- clean monoclinic HfO<sub>2</sub>(001) surface, surface Hf atom (bonded to 6 O, and to O of the adsorbate; 1.1 Å below the adsorbate-free surface's top heavy atom) beside intact adsorbed MeOH, coverage 0.95 × 10¹⁴ cm⁻²: PBEsol ΔSCF on r2SCAN+rVV10 geometries (remark: its lab check passed, but had no case like this; the surface is metastable, as it has a lower form; at best metastable, as a reacted form is lower; less sure for a transition metal in a compound) core-level Hf 4f7/2 binding-energy shift (relative to the substrate's own line) 0.11 eV